Simulation summary

Q: What does vdW-DF2 give for TaRhZn2 in P4mm?
A: The density of states within about 0.2 eV of the Fermi level is 0.395 states/eV per atom and the mean Fermi velocity is 2.562 10⁵ m/s.

Q: What does rSCAN give for PdGa in P213 (remark: doubtful)?
A: The density of states within about 0.2 eV of the Fermi level is 0.240 states/eV per atom.

Q: What does PBEsol give for C4Hf3Ti in #47?
A: The density of states within about 0.2 eV of the Fermi level is 0.140 states/eV per atom, the shear modulus (Hill average) is 187.1 GPa, the Young's modulus (Hill average) is 450.9 GPa, the Poisson's ratio (Hill average) is 0.205, the longitudinal speed of sound in a polycrystal is 6.704 km/s and the transverse speed of sound in a polycrystal is 4.085 km/s.

Task: estimate the PBEsol result for Cu6GeSn in #187.
Answer: density of states within about 0.2 eV of the Fermi level 0.271 states/eV per atom